First-principles data

| formula | symmetry | case | functional | remark | result |
|---|---|---|---|---|---|
| monoclinic CoPd | #12 | (001) facet, 17.5 Å thick | r²SCAN | - | work function Φ 4.54 eV |
| monoclinic Pt3Ni5Si8 | #6 | Fe_Ni (site 5 of 5), substitution level 1/10 | r²SCAN | - | N(E) within ~0.4 eV of EF 0.270 states/eV per atom |
| half-Heusler LiZnAs | #216 | - | LDA | doubtful | mean clamped-ion dielectric constant 12.66; zero-frequency electronic refractive index (directional average) 3.558 |
| monoclinic Tl6Al2Ga4S3Se9 | #8 | - | PBE+D4 | doubtful: it includes the strain energy of another functional's geometry | enthalpy of formation -0.34 eV/atom |
| monoclinic PdPtS2 | #10 | - | PBE | - | unit-cell edge length a 7.069 Å; lattice constant b 3.536 Å; lattice parameter c 7.082 Å; mass per unit volume 7.917 g cm⁻³; average distance from each atom to its closest neighbor 2.333 Å; interaxial angle β in the conventional cell 119.9 deg |
| hexagonal SnGe2 | #187 | neutral Ge_Sn (next to 3 Ge and 1 Sn), Sn-rich limit, 36-atom supercell | PET-OMat-S (machine-learned potential) | - | formation energy E_f -0.11 eV |
| rhombohedral NbSSe | #160 | two-dimensional structure, 1-layer | r2SCAN+rVV10 | - | cleavage energy 0.38 J m-2 |
| tetragonal γ-LiAlO2 | - | (001) facet, 7.8 Å thick | PBE | - | calculated direct band gap 3.811 eV |
| tetragonal ordered PbS0.5Se0.5 | #99 | (110) facet, 12.3 Å thick | LDA | - | valence band maximum below the vacuum level 4.85 eV |
| rhombohedral GaAlPSb | #160 | Ge_P, substitution level 1/7 | vdW-DF-C09 | doubtful: it includes the strain energy of another functional's geometry | substitution energy E_sub 0.96 eV |
| trigonal CdZn5S3Te3 | #156 | Bi_Te (next to 1 Cd and 3 Zn), substitution level 1/9 | MACE-MPA-0 (machine-learned potential) | - | substitution energy E_sub 1.49 eV |
| InGaP6O18 | P1 | - | PBE | - | average distance d_avg from Ga to the 6 nearest atoms 1.984 Å |
| tetragonal Ti2MnCo | #123 | (110) facet, 6.2 Å thick | SevenNet-l3i5 (machine-learned potential) | - | surface energy γ 1.81 J m-2 |
| orthorhombic ordered Ta0.5Nb0.5N | #44 | (100) facet, 5.9 Å thick | PBE | - | work function Φ 3.74 eV |
| orthorhombic CoNiGeSi | #26 | (010) facet, 17.5 Å thick | PBEsol | - | work function Φ 4.38 eV |
| SnSi3 | P-3m1 | (10-10) surface, 14.0 Å film, hydrogen-capped | HSE03 | doubtful: the step to a band edge, which was taken from another method's bands, may not hold here | calculated direct band gap 0.670 eV |